Computed values

At the MS-PBEl level, Zr6CrAs2 [P-62m] (under an applied pressure of 5 GPa) shows a calculated Eg of 0.00 eV.

According to DD-r2SCANH, Na3Mn2BiO6 [C2] ((001)-plane biaxial strain: +2.25%, cell clamped out of plane) has a magnetization M of 0.00 Bohr magnetons per atom.

At the PET-OMAD-S (machine-learned potential) level, LuYTl6 [P4/mmm] shows a bulk modulus K of 51 GPa.

According to PBEsol, In4AlP3Sb2 [Imm2] (remark: without LO-TO splitting) has a highest phonon wavenumber at q = 0 (without LO–TO splitting) of 356 cm^-1.

At the HSE06 level, ZnAl4As4S [R3m] (ε_biax = -2.4% in the (0001) plane) shows an atomic volume of 21.6 Å³/atom.

At the PBEsol level, Sr2Ge3Se8 [C2/m] shows a mean density of states in a window of roughly ±0.4 eV centred on EF of 0.328 states/eV per atom.

According to r2SCAN, vanadium digermanide [P6222] has an a-axis length of 4.777 Å, a cell parameter along the c axis of 6.563 Å, a crystal density of 7.536 g cm⁻³, an average nearest-neighbor distance of 2.584 Å, a minimum first-shell coordination distance d_min of Ge of 2.582 Å and a maximum first-shell bond length around germanium of 2.765 Å. Experimentally, VGe2 (P6222) has a = 4.806, c = 6.634 Å (C40 (CrSi2 type), metastable, synthesized at high pressure, X-ray powder diffraction).

According to r2SCAN, TiTaRe3 [Fmm2] has a mean density of states in a window of roughly ±0.2 eV centred on EF of 0.555 states/eV per atom.

At the PBEsol level, SnB2Te4 [I422] (remark: doubtful) shows an average electron effective mass of 0.34 m0.

At the PBEsol level, infinite-layer SrNiO2 shows a crystal density of 5.881 g cm⁻³, an average nearest-neighbor distance of 2.069 Å, an a-axis length of 3.798 Å, a cell parameter along the c axis of 3.489 Å and a mean Ni-site bond distance (CN = 4) of 1.899 Å.

According to PBEsol, YScCu2O4 [P-3m1] (remark: doubtful) has an orientationally averaged effective hole mass (harmonic average) of 6.902 m0.

At the HSE06 level, LuAu2 [P6/mmm] shows a lowest zone-centre optic mode frequency (negative when imaginary) of 49.53 cm^-1.

At the r2SCAN level, CrMnPt6 [P4/mmm] (ε_biax = -2% in the (110) plane) shows an a-axis length of 3.915 Å, a cell parameter along the c axis of 7.644 Å, a crystal density of 18.12 g cm⁻³, an average nearest-neighbor distance of 2.709 Å, a minimum first-shell coordination distance d_min of Pt of 2.709 Å and a maximum first-shell bond length around platinum of 2.826 Å.

According to PBEsol, CrMn2Ir [Fm-3m] (remark: doubtful) has a heat of formation of -0.02 eV atom⁻¹.

According to PET-MAD-S 1.6 (machine-learned potential), BaGa2Se4 [Cccm] has an atomic volume of 29.3 Å³/atom.

At the HSE06 level, Mn6C [P-31m] shows a G_VRH of 181.9 GPa, a VRH-averaged elastic modulus E of 463.1 GPa, a C11 of 573.1 GPa, a C12 of 216.9 GPa, a C13 of 223.6 GPa and a C33 of 588.7 GPa.

According to PBEsol, CuAl8 [I4/mmm] (ε_biax = +2% in the (001) plane) has an atomic volume of 15.9 Å³/atom.

At the r2SCAN+D3(BJ) level, SeTe [C2/m] shows an a-axis length of 5.960 Å, a unit-cell edge length b of 8.821 Å, a cell parameter along the c axis of 4.872 Å, a crystal density of 5.649 g cm⁻³, an average nearest-neighbor distance of 2.586 Å and a β (conventional cell) of 108.5 degrees.

According to HSE06, Ti2Rh [I4/mmm] (-3% uniaxial strain along [001]) has a calculated Eg of 0.00 eV. Measurements on unstrained Ti2Rh (phase not stated) find a band gap of 0 eV (a metal, no gap).

According to r2SCAN, CaTi2O4 [Cmcm] (+0.5% biaxial strain in the (001) plane) has a mean density of states in a window of roughly ±0.4 eV centred on EF of 0.428 states/eV per atom, a strain energy per atom of 0.570 meV atom⁻¹ and a mean in-plane stress (negative in compression) of 1.719 GPa.

At the SOGGA level, Cu4CdHgSn2Te8 [Amm2] (at 4 GPa) shows a calculated Eg of 0.00 eV.

According to HSE06, Li2ZnSiTe4 [I-4] (remark: doubtful) has an average electron effective mass of 0.76 m0.

At the MS-B86bl level, Cr8InGa [P4/m] shows a mean density of states in a window of roughly ±0.2 eV centred on EF of 0.108 states/eV per atom and a maximum site-projected spin moment of 1.955 μB.

At the PBEsol+D3(BJ) level, ordered Rb1.5Na0.5AuP [Pm] shows an orientationally averaged effective hole mass (harmonic average) of 1.249 m0.

According to MACE-MPA-0 (machine-learned potential), CaPd2GeSi [P4/nmm] has a heat of formation of -0.73 eV atom⁻¹.

At the PBEsol+SOC level, DyCuPb [F-43m] shows a mean density of states in a window of roughly ±0.2 eV centred on EF of 2.587 states/eV per atom, a maximum site-projected spin moment of 4.562 μB and a max. abs. orbital moment on a single atom of 3.084 μB.

According to optB88-vdW, Ti6PtIn [Pm-3] (under an applied pressure of 3 GPa) has an atomic volume of 16.4 Å³/atom.

According to HISS, Fe4IrNiGe2 [P-4m2] has a mean density of states in a window of roughly ±0.2 eV centred on EF of 0.242 states/eV per atom, an electron spin polarization in an energy window around EF of 32.13 % and a maximum site-projected spin moment of 3.243 μB.

According to LDA, InAlTe2 [R3m] (remark: doubtful: it includes the strain energy of another functional's geometry) has a total energy with respect to the I4/mcm structure of 34.65 meV atom⁻¹.

At the PBEsol level, Ba2TlP2 [Cmc21] shows a heat of formation of -0.76 eV atom⁻¹.

According to PET-OMAD-S (machine-learned potential), Y3In3Se2S4 [P1] has a heat of formation of -1.38 eV atom⁻¹.

According to PBEsol, Zn2Cd2SSe3 [P-421m] (on the lattice of Mg2Zn2SSe3) has a median of the energy distribution of optical transitions of 5.258 eV.